First-principles data

[r2SCAN] orthorhombic ScNbSn4 (space group F222), +3% isotropic strain within the (010) plane: density of states within about 0.2 eV of the Fermi level = 0.439 states/eV per atom
[PBE] trigonal CoAuCu (space group P3m1), pressure: 5 GPa: density of states within about 0.2 eV of the Fermi level = 0.904 states/eV per atom, largest spin moment on one atom = 1.831 μB
[PBE] orthorhombic WTi2VSi4 (space group Pmm2), -2.25% isotropic strain within the (001) plane: density of states within about 0.2 eV of the Fermi level = 0.601 states/eV per atom, energy relative to the unstrained cell = 13.62 meV/atom, mean in-plane stress, positive in tension = -6.366 GPa
[PBE] trigonal MoRe (space group P3m1), pressure: 4 GPa: density of states within about 0.2 eV of the Fermi level = 1.123 states/eV per atom, mean Fermi velocity = 3.718 10⁵ m/s
[rSCAN] cubic La2TiGaS6 (space group Fm-3m): density of states within about 0.2 eV of the Fermi level = 0.541 states/eV per atom
[TPSS] PtIrSi2 (space group Pmn21): density of states within about 0.2 eV of the Fermi level = 0.130 states/eV per atom
[PBEsol] tetragonal HfNi2Si2 (space group I4/mmm), +2% isotropic strain within the (001) plane: density of states within about 0.2 eV of the Fermi level = 0.478 states/eV per atom, energy relative to the unstrained cell = 6.734 meV/atom, mean in-plane stress, positive in tension = 4.212 GPa
[PBEsol] monoclinic Ru3Ir2Co (space group C2/m), +1% isotropic strain within the (100) plane: density of states within about 0.2 eV of the Fermi level = 1.069 states/eV per atom, spin polarisation near the Fermi level = -1.60 %, largest spin moment on one atom = 0.708 μB, energy relative to the unstrained cell = 5.574 meV/atom, mean in-plane stress, positive in tension = 6.811 GPa
[PBEsol] cubic FePt (space group Pm-3m) (remark: not the ground state): density of states within about 0.2 eV of the Fermi level = 1.385 states/eV per atom, mean Fermi velocity = 3.084 10⁵ m/s, spin polarisation near the Fermi level = -81.74 %, largest spin moment on one atom = 2.930 μB; vs lab value: FePt (chemically ordered): ordered moment = 2.8 μB (for Fe, neutron diffraction)
[PBE+D3(BJ)] trigonal VPtSSe3 (space group P3m1), -1.5% isotropic strain within the (0001) plane: density of states within about 0.2 eV of the Fermi level = 0.431 states/eV per atom, spin polarisation near the Fermi level = 73.67 %, largest spin moment on one atom = 1.333 μB, energy relative to the unstrained cell = 3.928 meV/atom, mean in-plane stress, positive in tension = -2.180 GPa
[PBE] cubic NiSe (space group Fm-3m), pressure: 3 GPa: density of states within about 0.2 eV of the Fermi level = 0.734 states/eV per atom, mean Fermi velocity = 6.983 10⁵ m/s, shear modulus (Hill average) = 39.37 GPa, Young's modulus (Hill average) = 107.1 GPa, elastic constant C11 = 251.7 GPa, elastic constant C12 = 66.46 GPa
[TPSS] orthorhombic PtNiSi2 (space group Pmn21), at the lattice parameters of PtPdSi2: density of states within about 0.2 eV of the Fermi level = 0.322 states/eV per atom
[PW91] rutile ReO2: density of states within about 0.2 eV of the Fermi level = 0.637 states/eV per atom
[PBEsol] cubic ThFe2 (space group Fd-3m), FM: density of states within about 0.2 eV of the Fermi level = 1.352 states/eV per atom, spin polarisation near the Fermi level = -53.22 %, largest spin moment on one atom = 1.648 μB
[PBEsol] tetragonal Rh2CoPtAl4 (space group P4/mmm): density of states within about 0.2 eV of the Fermi level = 0.500 states/eV per atom, spin polarisation near the Fermi level = 7.35 %, largest spin moment on one atom = 0.436 μB
[PBE] cubic ScVMnOs (space group F-43m) (remark: doubtful): density of states within about 0.2 eV of the Fermi level = 0.672 states/eV per atom, mean Fermi velocity = 3.637 10⁵ m/s, spin polarisation near the Fermi level = -62.77 %, largest spin moment on one atom = 1.546 μB